Calculated properties

RhV3S6 in P-1 by r2SCAN meta-GGA → elastic tensor component C11 146 GPa, elastic tensor component C12 35.3 GPa, elastic tensor component C13 55.9 GPa, elastic tensor component C22 136 GPa, elastic tensor component C23 55.9 GPa, elastic tensor component C33 160 GPa